Task: estimate the PET-OMat-S (machine-learned potential) result for Zr2InS3 in P-3m1 (remark: without LO-TO splitting).
Answer: ω<sub>max</sub>(Γ) 364 1/cm